| Compound | Case | Method | Remark | Result |
|---|---|---|---|---|
| α-cristobalite SiO2 (101) with silanol number αOH = 4.9 nm⁻² (single silanols) | C atom (in C8H21HfN2; bonded to 3 H and C; one of 4 alike) of the adsorbed product of the step O-Hf(NEt2)3* → O-HfH(NEt2)2* + EtN=CHMe (earlier: Hf(NEt2)4 binds at O-H and loses NEt2 as HNEt2), areal coverage of 0.61 per square nanometer | r2SCAN ΔSCF on r2SCAN+rVV10 geometries | not checked against measurements; the product may have lower forms | core-level C 1s binding-energy shift (relative to C bonded to 3 H and C in gaseous Hf(NEt2)4) 0.04 eV; initial-state part of the C 1s shift (relative to C bonded to 3 H and C in gaseous Hf(NEt2)4) 0.37 eV; final-state (screening) part of the C 1s shift (relative to C bonded to 3 H and C in gaseous Hf(NEt2)4) -0.33 eV |
| Si(100)-(2×1) with two H atoms per dimer, one at each end | C atom (in C5H5Ru; bonded to H, 2 C and Ru; one of 5 alike) of the adsorbed product of the step Si-H* + RuCp2 → Si-Ru(C5H5)* + CpH, areal coverage of 0.85 per square nanometer | r2SCAN ΔSCF on r2SCAN+rVV10 geometries | not checked against measurements; the product may have lower forms; less sure, as electrons probably drifted into a level that the hole pulls down | core-level C 1s binding-energy shift (relative to C bonded to H, 2 C and Ru in gaseous RuCp2) -0.34 eV; final-state (screening) part of the C 1s shift (relative to C bonded to H, 2 C and Ru in gaseous RuCp2) -1.79 eV |
| Al2O3(0001) (α phase, clean surface) | C atom (bonded to H, 2 C and Pt; one of 3 alike) of intact adsorbed Pt(MeCp)Me3, areal coverage of 0.73 per square nanometer | r2SCAN ΔSCF on r2SCAN+rVV10 geometries | not checked against measurements | core-level C 1s binding-energy shift (relative to C bonded to H, 2 C and Pt in gaseous Pt(MeCp)Me3, 1.41, 1.43 and 2.33 Å from its heavy neighbours) -0.05 eV; initial-state part of the C 1s shift (relative to C bonded to H, 2 C and Pt in gaseous Pt(MeCp)Me3, 1.41, 1.43 and 2.33 Å from its heavy neighbours) 0.73 eV; final-state (screening) part of the C 1s shift (relative to C bonded to H, 2 C and Pt in gaseous Pt(MeCp)Me3, 1.41, 1.43 and 2.33 Å from its heavy neighbours) -0.78 eV |
| Mo(110), with half a layer of O in threefold hollows (2×1) | C atom (bonded to H and 2 C; C-C 1.37 to 1.44 Å; one of 2 alike) of intact adsorbed MgCp2, coverage 0.89 per nm² | RPBE ΔSCF on r2SCAN+rVV10 geometries | not checked against measurements; partly dissociated, with a bond stretched by over 18% | core-level C 1s binding-energy shift (relative to C bonded to H, 2 C and Mg in gaseous MgCp2, after adding the adsorbate-free surface's work function) -1.00 eV |
| β-Si3N4(0001) with 6.0 NH2 and 6.0 NH per nm² | C atom (in C4H13N2Si; bonded to 3 H and N; one of 4 alike) of the adsorbed product of the step N-H* + SiH(NMe2)3 → N-SiH(NMe2)2* + HNMe2, coverage 0.67 per nm² | HSE06 ΔSCF on r2SCAN+rVV10 geometries | not checked against measurements; the product may have lower forms | C 1s binding energy shift with respect to C bound to 3 H and one N in gaseous tris(dimethylamino)silane -0.88 eV |
| clean TiN(100) slab | C atom (bonded to 2 H, C and Ru; one of 2 alike) of intact adsorbed tricarbonyl(2,3-dimethylbutadiene)ruthenium, areal coverage of 0.86 per square nanometer | r2SCAN ΔSCF on r2SCAN+rVV10 geometries | not checked against measurements; the hole is probably overscreened in this small cell; a charge-transfer final state, so the main line may lie higher | core-level C 1s binding-energy shift (relative to C bonded to 2 H, C and Ru in gaseous Ru(dmbd)(CO)3, after adding the adsorbate-free surface's work function) -2.71 eV; final-state (screening) part of the C 1s shift (relative to C bonded to 2 H, C and Ru in gaseous Ru(dmbd)(CO)3, after adding the adsorbate-free surface's work function) -1.79 eV |
| adsorbate-free Ru(0001) | C atom (bonded to 3 C and Ru; one of 3 alike) of intact adsorbed (2,4-dimethylpentadienyl)(ethylcyclopentadienyl)ruthenium, areal coverage of 0.99 per square nanometer | PBEsol ΔSCF on r2SCAN+rVV10 geometries | not checked against measurements; partly dissociated, with a bond stretched by over 18% | core-level C 1s binding-energy shift (relative to C bonded to 3 C and Ru in gaseous Ru(EtCp)(dmpd), 1.43, 1.43, 1.50 and 2.15 Å from its heavy neighbours, after adding the adsorbate-free surface's work function) -0.23 eV |
| hydroxylated monoclinic HfO2(-111), with 2.3 terminal OH and 2.3 bridging OH per nm² | C atom (bonded to 2 H, O and C; one of 4 alike) of intact adsorbed Si(OEt)4, coverage 0.76 per nm² | PBEsol ΔSCF on r2SCAN+rVV10 geometries | not checked against measurements | core-level C 1s binding-energy shift (relative to C bonded to 2 H, O and C in gaseous Si(OEt)4) -0.68 eV |
| adsorbate-free W(110) | C atom (in C8H23N4Ti; bonded to 3 H and N; one of 6 alike) of reacted Ti(NMe2)4 (split into C8H23N4Ti (on W) and H (on W)), areal coverage of 0.88 per square nanometer | PBEsol ΔSCF on r2SCAN+rVV10 geometries | not checked against measurements; other products may be lower; the hole is probably overscreened in this small cell; a charge-transfer final state, so the main line may lie higher | ΔEB(C 1s) vs. gas-phase Ti[N(CH3)2]4 (C bonded to 3 H and N) after adding Φ of the adsorbate-free surface to the Fermi-referenced EB 0.54 eV |
| 4H-SiC | O–vacancy defect pair (O(C)–V(Si)), 4H polytype, charge -2, on the Si site with 4 C at 1.88 to 1.89 Å and the C site with 4 Si at 1.88 to 1.90 Å, atom: C with 3 Si at 1.77 to 1.78 Å, 2.1 Å from the defect | PBEsol ΔSCF on r2SCAN geometries | such values missed their lab check | ΔEB(C 1s) relative to the same site in the perfect lattice -2.52 eV; C 1s XPS chemical shift vs. the mean of all carbon sites in the defect-free crystal -2.55 eV |